Task: estimate the r2SCAN+rVV10 result for CH5NTeZn in Pbca.
Answer: hole DOS effective mass 3.3 m_0, valence band effective density of states Nv at 300 K 1.5e+20 cm⁻³ and VB1–VB2 splitting 0.00 eV